crystal	method	298 K reaction entropy at 1 bar [J/(mol K)]	zero-point energy correction to the reaction enthalpy [kJ mol⁻¹]
gas-phase insertion Ru(CH3)Cp(CO)2 + SiH2 → Ru(SiH2CH3)Cp(CO)2	ωB97X-D3(BJ)	-159.3	17.2